Calculated properties

Task: estimate the HISS result for tetragonal scheelite LuNbO4 (001) (t_film = 5.4 Å).
Answer: electron affinity 2.38 eV

Q: What does rSCAN give for the neutral Sr vacancy (VSr) (site 1 of 2) in SrBiO3 (space group R3) (30 atoms per supercell)?
A: The computed widest gap near the Fermi level is 1.440 eV and the computed gap between filled and empty levels is 0.000 eV.

Q: What does DFT-r2SCAN give for Ga4BAs3Sb2 (space group Cm)?
A: The lattice constant a is 13.32 Å, the lattice constant b is 4.003 Å and the lattice constant c is 9.822 Å.

Q: What does DFT-r2SCAN give for CuAlF6 (11-20) (space group R-3) (t_film = 9.7 Å)?
A: The mean distance to the nearest neighbour is 1.778 Å, the distance between the film's outermost nuclei is 10.22 Å and the shortest distance between two atoms is 1.657 Å.

Q: What does DFT-HSE06 give for the (110) surface of Zr2MoRh (space group Fm-3m) (9.2 Å film)?
A: The work function is 4.09 eV.

Q: What does vdW-DF3-opt2 give for RbLiBr2 (space group Immm)?
A: The computed smallest direct gap is 4.048 eV.

Task: estimate the DFT-r2SCAN result for a neutral Ru vacancy in NbRuRhPt (space group Pmmm) (32-atom cell).
Answer: mean outward shift of the defect site's first shell of neighbours -0.009 Å and largest shift of a host atom 0.041 Å

Task: estimate the DFT-PBEsol result for a Co-on-Si substitution (CoSi) in Mg2SiO4 (space group P-3m1) (1-in-6 replacement).
Answer: substitution energy 7.29 eV

Task: estimate the DFT-r2SCAN result for a vanadium-on-Ti substitution in delta′-Ti2N (space group I4_1/amd) (with 5% vanadium).
Answer: lattice constant a 4.121 Å, lattice constant c 8.814 Å, mean distance from the doped site to its 3 nearest neighbours 2.014 Å and change in volume per atom -0.806 %

Q: What does PET-OMat-S (machine-learned potential) give for Cs3Rb2AuBi2 (space group R-3m)?
A: The lowest optical phonon at the zone centre (negative if imaginary) is 21.77 cm⁻¹.

Q: What does DFT-r2SCAN give for V2Co3Ni (space group C2) (remark: doubtful)?
A: The formation energy is -0.06 eV/atom.

Task: estimate the r2SCAN+SOC result for the neutral Al vacancy (VAl) in Sc4AgCu2Al (space group R-3m) (32-atom supercell, elemental reference states) (remark: doubtful: it includes the strain energy of another functional's geometry).
Answer: formation energy 1.78 eV

Task: estimate the DFT-PBEsol result for AuAg2In (100) (space group I-4m2) (t_film = 4.2 Å).
Answer: surface energy 0.94 J/m2

Q: What does DFT-r2SCAN give for the (11-20) surface of CaPtAl2 (space group R3m) (6.5 Å film)?
A: The surface energy is 1.23 J/m2.

Task: estimate the SevenNet-0 (machine-learned potential) result for Mg6Sc6Zr2Ti (space group Fmmm).
Answer: volume 23.1 Å³/atom

Q: What does r2SCAN+D3(BJ) give for the (100) surface of CaPdAgSi2 (space group I-4m2) (10.5 Å film)?
A: The work function is 4.13 eV.

Q: What does DFT-r2SCAN give for an As-on-O substitution (AsO) in La2OS2 (space group Ibam) (1-in-6 replacement)?
A: The lattice constant a is 6.571 Å, the lattice constant b is 11.68 Å, the lattice constant c is 6.072 Å, the mean distance from the doped site to its 4 nearest neighbours is 2.669 Å and the change in volume per atom is 3.031 %.

Q: What does PET-OMat-S (machine-learned potential) give for Mg5Zn (110) (space group P4/mmm) (t_film = 8.9 Å)?
A: The surface energy is 0.62 J/m2.

Task: estimate the WC result for Co2Ni3 (110) (space group I4/mmm) (t_film = 5.2 Å).
Answer: density of states within about 0.2 eV of the Fermi level 1.481 states/eV per atom, spin polarisation near the Fermi level -75.03 % and largest spin moment on one atom 1.914 μB

Q: What does HSEsol give for Al2CO (110) (space group I-42d) (t_film = 9.4 Å) (remark: doubtful: it includes the strain energy of another functional's geometry)?
A: The surface energy is 2.11 J/m2.

Q: What does TM give for Ga4SiO8 (001) (space group C2/m) (t_film = 15.1 Å)?
A: The computed band gap is 1.34 eV.

Q: What does DFT-PBEsol give for an Ir-on-Ga substitution (IrGa) (site 1 of 2) in 2H epsilon-GaSe (1-in-16 replacement) (remark: doubtful)?
A: The net spin moment of the cell is 0.044 μB.

Q: What does DFT-PBEsol give for the neutral Ba vacancy (VBa) in BaCuBi (space group P6_3/mmc) (24 atoms per supercell)?
A: The computed gap between filled and empty levels is 0.000 eV.

Q: What does DFT-r2SCAN give for CaIrInGa2Al (001) (space group Pmma) (t_film = 14.2 Å)?
A: The mean distance to the nearest neighbour is 2.660 Å, the distance between the film's outermost nuclei is 12.73 Å and the shortest distance between two atoms is 2.415 Å.

Q: What does DFT-r2SCAN give for TlTaF6 (space group Fm-3m)?
A: The volume is 26.2 Å³/atom.

Q: What does DFT-r2SCAN give for a neutral native H interstitial (H_i) in BaMgAsH (space group P4/nmm) (32 atoms per supercell)?
A: The largest shift of a host atom is 0.123 Å.

Q: What does DFT-HSE06 give for Pt2Al3 (11-20) (space group P-3m1) (t_film = 8.4 Å)?
A: The work function is 4.88 eV.

Task: estimate the DFT-HSE06 result for a neutral Se-on-S antisite defect (SeS) (site 3 of 9) in a sheet of HfSn4S9Se (30 atoms per supercell).
Answer: computed widest gap near the Fermi level 1.423 eV and computed gap between filled and empty levels 1.423 eV

Task: estimate the r2SCAN+D3(BJ) result for the (110) surface of Mg4La2PtAg (space group Amm2) (3.9 Å film).
Answer: computed band gap 0.00 eV

Q: What does DFT-r2SCAN give for LiAlSe2 (110) (space group I-42d) (t_film = 8.3 Å)?
A: The electron affinity is 3.01 eV.

Q: What does DFT-HSE06 give for the (100) surface of In2Al3N5 (space group C2) (14.6 Å film)?
A: The ionization potential is 4.48 eV.

Task: estimate the DFT-PBEsol result for Mg2Al3GaTe8 (space group C2).
Answer: hole mass (harmonic mean over directions) 0.344 m_e and energy of mixing from MgGa2Te4 and MgAl2Te4 in the I-4 structure 1.363 meV/atom